Computed values

Formula, Space group, Functional, "m*_h,∥c [m_0]", Hole mass along the a-axis [m_0], "b-axis hole mass m_h,b [m_0]"
RbLiPm2Se4, Cmcm, r2SCAN+rVV10, 0.53, 2.1, 3.2